Calculated properties

Compound	Case	Method	Remark	Mean differential reaction energy over the range from zero to this coverage [eV]	Incremental reaction energy, averaged from 1.6 per nm² up to this coverage [eV]
germanium (100)-(2×1) with a single hydrogen on each dimer atom, after adsorbing 2.3 HCl per square nanometre	reaction HCl(g) → HCl(surface, split or whole), cell area 1.28 nm²	rev-vdW-DF2//r²SCAN+rVV10	r2SCAN+rVV10 missed its lab check on metals; a rebuilt layer, which a real surface needn't reach	-0.53	-0.33